Calculated properties

Al<sub>3</sub>As<sub>3</sub>InSb in Ima2, at the lattice parameters of GaAl<sub>3</sub>As<sub>3</sub>Sb; PBE+D3(BJ); calculated band gap 0.84 eV